Calculated properties

According to r²SCAN, a Ga atom (bonded to 4 O; 2.87 Å from the defect) at an O vacancy holding one H (charge +1; as H on metal; the missing O was bonded to 1 Ga and 2 Zn; nearest metals Ga at 1.5 Å, Zn at 2.0 Å, Zn at 2.6 Å, Ga at 2.9 Å and Ga at 2.9 Å) in amorphous InGaZnO4 (cooled at 3 K/ps) (remark: such values missed their lab check; a learned potential made the glass; includes a lasting rearrangement of the glass) has a ⁷¹Ga C_Q of -13.5 MHz and an asymmetry parameter η of the electric field gradient tensor of 0.60.

At the B3LYP-D4/C-PCM with 12 explicit outer waters level, the aqueous [Si(C₂O₄)₂(OH)(H₂O)]⁻ ion (octahedral, singlet, ligand bound by 4 carboxyl O; ligand, in any protonation state: oxalate) shows a mean Si–O_carboxyl distance of 1.808 angstrom, an average Si–O distance to the hydroxo ligands of 1.688 angstrom, an average silicon–water bond length of 1.816 angstrom, a total number of HBs donated to the outer solvating waters of 3 and a hydrogen-bond number NHB (donor: outer waters, acceptor: solute) of 5.

At the LAK + Boltzmann transport level, fcc Cu(100) capped with a thin melt-quenched Ta layer (layer of 26 atoms per nm², mean of 2 samples, 102 Å² surface cell) (remark: the same calculation in r2SCAN missed its lab check; a learned potential made the layer; so thin a layer can crystallize, which makes the result depend on the cell) shows a 1 - p (0 for a specular surface) of 1.001 and an excess resistivity × film thickness per surface, thick-film limit of 11.42 μΩ cm nm.

According to PBEsol + Boltzmann transport with a constant relaxation time, γ-TiCu [P4/nmm] (r2SCAN structure) (remark: the same calculation in r2SCAN missed its lab check on Hall coefficients for a constant mean free path; a component's sign depends on the scattering that is assumed) has a 295 K ordinary Hall coeff. (low field, B along a, − for electrons, + for holes) of 0.278 ×10⁻¹⁰ m³/C, a weak-field ordinary Hall constant at 295 K for a c-axis field (positive if hole-like) of 0.566 ×10⁻¹⁰ m³/C and an orientation-averaged normal Hall coefficient at 295 K (low field, negative for n-type conduction) of 0.374 ×10⁻¹⁰ m³/C.

According to optB88-vdW//rev-vdW-DF2, Ru(C₂H₅)(CO)₂* on Ru(101̄5) (remark: the same calculation in rev-vdW-DF2 missed its lab check) has a formation energy taking Ru(s), CH₄(g), H₂O(g) and H₂(g) as the reference states of 2.36 eV.

At the r2SCAN+rVV10//rev-vdW-DF2 level, SiCl3 adsorbed on W(110) (remark: the same calculation in rev-vdW-DF2 missed its lab check; some starts fell apart, so it may be short-lived) shows a reaction energy to form it from the gases HCl, SiH₄ and H₂ of -4.71 eV.

According to DD-RSH-CAM, S on C's site in C [Fd-3m] has a PL FWHM (300 K, electron capture, initial charge +2) of 0.46 eV.

According to RPBE//r2SCAN+rVV10, the reaction AlI* + 2 F* → Al vacancy + AlF2I(g) at a top Al atom (originally bonded to 4 F and 2 O) on a-AlOF (in a rebuilt form of the surface, 1.39 nm² cell) (remark: not checked against measurements; one site of one small amorphous model) has a ΔE_des of the etch product of 2.67 eV.

At the HSE06 on r2SCAN geometries level, an In atom (bonded to 5 O; 3.24 Å from the defect) at interstitial H (charge -1; as a hydroxyl; nearest metals In at 2.7 Å, In at 2.7 Å, In at 2.8 Å, In at 3.0 Å and In at 3.1 Å) in a-In₂O₃ (remark: such values missed their lab check, which had only other elements; a learned potential made the glass; it may ionize in a larger cell; metals trap two of the electrons, and in HSE06 such forms are almost never as stable as charge +1) shows a ¹¹⁵In quadrupole coupling C_Q (eQV_zz/h) of 250 MHz.

At the RPBE level, P on the Si site at the coincidence interface between tetragonal MoSi₂(110) and Ti-terminated TiN(111) (one solute atom per 0.71 nm², matched at 4:9 surface cells, rotated by 0.1°, TiN strained by 0.9% and 0.6%) (remark: not checked against measurements; an idealized interface, with no sites tried inside the TiN) shows a solute segregation energy to the energetically preferred site from a substitutional site in bulk MoSi₂ (negative if bound) of -0.61 eV.

According to CCSD(T)//PBE0-D3(BJ), the gas-phase reaction Ti(nBu)(NMe2)3 → TiH(NMe2)3 + C4H8 (C4H8: 1-butene) (remark: not checked against measurements) has a ΔH(298 K) of reaction of 114.2 kJ/mol.

According to RPBE-D3//r2SCAN+rVV10, EtSH adsorbed on GaN(0001), with NH2 on three in four of the top Ga atoms and NH3 on the rest (coverage 0.95 per nm², intact) (remark: not checked against measurements; the slab has an unscreened polarization field) has an energy of adsorption, negative when adsorption is favorable of -0.40 eV.

According to RPBE-D3//r2SCAN+rVV10, atomic N adsorbed on α-quartz SiO2(0001) with 9.7 geminal silanols per nm² (coverage 0.70 per nm², reacted: NOH (with OH from the surface, on Si)) (remark: the same calculation in r2SCAN+rVV10 missed its lab check; other products may be lower) has an E_ads for reactive adsorption from the gas phase (negative if exothermic) of -1.16 eV.

According to r²SCAN, Bᵢ diffusion in Ge (path: the lowest for long-range travel, charge +1) (remark: a rival form or path lies close; this method missed its lab check) has a diffusion barrier at -1.5% volume change under isotropic (hydrostatic) strain of 0.556 eV, a diffusion barrier at +1.5% volume change under isotropic (hydrostatic) strain of 0.579 eV, a lowest migration barrier over all orientations under +2% biaxial strain in the (001) plane of 0.688 eV, an activation energy for migration in the most favorable orientation, uniaxially stressed along [110] to -1% strain of 0.635 eV and an activation energy for migration in the most favorable orientation, uniaxially stressed along [110] to +1% strain of 0.581 eV.

At the RPBE level, an individual Co ad-atom on Co(0001) whose topmost layer has one in four atoms replaced by Ti (remark: not checked against measurements; the added element's arrangement is assumed) shows an activation energy for adatom hopping along the easiest direction of 0.755 eV and an energy barrier for the exchange mechanism with a surface atom of 1.266 eV.

According to r2SCAN ΔSCF on r2SCAN+rVV10 geometries, a Br atom (bonded to 2 Zn of the surface; accepting an H bond from O) of reacted HBr (split into Br (on Zn) and H (on O)) on hydroxylated wurtzite ZnO(0001), with 5.6 bridging OH per nm² (coverage 0.92 per nm²) (remark: its lab check passed, but had no case like this; the slab has an unscreened polarization field; the slab's own field lowers the top's lines by roughly 0.2 eV against the substrate's; other products may be lower) has an EB(Br 3d5/2) (adsorbate-free surface E_vac = 0, calibrated to one experimental line) of 72.31 eV.